| compound | symmetry | system | functional | M$_{tot}$ per cell [μB] | maximum spin magnetic moment on a single atom [μB] |
|---|---|---|---|---|---|
| Be3ZnO4 | I-42m | neutral Zn vacancy, under +0.5% of biaxial strain in the (001) plane, 40-atom cell | optB88-vdW | 2 | 0.296 |